Compound; Symmetry; Theory; Result
ZnRe₂Hf₃; P4/mmm; DFT-r2SCAN; "average Bader charge of Hf 1.44 e; average Bader charge of Re -1.69 e; average Bader charge of Zn -0.94 e"
OsBaRb₂O₆; R-3; DFT-r2SCAN; "average Bader charge of Rb 0.88 e; average Bader charge of Ba 1.62 e; average Bader charge of Os 3.02 e; average Bader charge of O -1.07 e"
Cs2PoBr4Cl2; I4/mmm; r2SCAN+rVV10; "average Bader charge of Cs 0.87 e; average Bader charge of Po 1.76 e; average Bader charge of Br -0.56 e; average Bader charge of Cl -0.63 e"
PdSnB₂O₆; P-1; DFT-r2SCAN; "average Bader charge of Pd 1.04 e; average Bader charge of Sn 2.66 e; average Bader charge of B 2.42 e; average Bader charge of O -1.42 e"
C12H24Cl4CuN6O8S2; P-1; r2SCAN+rVV10; "average Bader charge of N -1.21 e; average Bader charge of H 0.42 e; average Bader charge of Cu 1.11 e; average Bader charge of C 0.11 e; average Bader charge of O -1.37 e; average Bader charge of S 3.38 e"
PtMo₂Ta₃; P4/mmm; DFT-r2SCAN; "average Bader charge of Ta 0.87 e; average Bader charge of Mo -0.54 e; average Bader charge of Pt -1.53 e"
Fe₃CrSn₂P₆O₂₄; R3; r2SCAN+U; "average Bader charge of Fe 2.05 e; average Bader charge of Cr 2.02 e; average Bader charge of Sn 2.11 e; average Bader charge of P 3.90 e; average Bader charge of O -1.49 e"
CmZnSbO; P4/nmm; DFT-r2SCAN; "average QTAIM charge on Cm 1.95 e; average Bader charge of Zn 0.35 e; average Bader charge of Sb -0.96 e; average Bader charge of O -1.35 e"